Calculated properties

Calculations on gaseous TiF3(NH3)⁻ (singlet, in loosely held pieces, anion of: amminetrifluorotitanium) with ωB97X-D3(BJ) (remark: a ground state's spin is unsure) yield a smallest Ti–F separation of 1.850 Å and a titanium–nitrogen distance of 3.670 Å.